Calculated properties

* Co2SbSe in #187: r2SCAN+rVV10 ΔHf -0.06 eV/atom
* In2(CN2)3 in R-3c: r²SCAN ΔHf -0.04 eV/atom
* ThFeAsN in #129: BEEF-vdW ΔHf -1.06 eV/atom
* Bi2Ta3S6 in #193: r2SCAN+rVV10 ΔHf -1.03 eV/atom